When ordered Ba₀.₅Sr₁.₅Zn (P4mm) (+1% uniaxial strain along [001]) is calculated with r²SCAN (remark: without LO-TO splitting), the highest optical phonon frequency at Γ is 112 cm^-1.

We ran LDA on LiAgPtSn (F-43m) (on the lattice of LiMgPtSn) and found that its average DOS within approximately ±0.2 eV of the Fermi level is 0.307 states/eV per atom and its mean Fermi speed is 10.50 10⁵ m/s.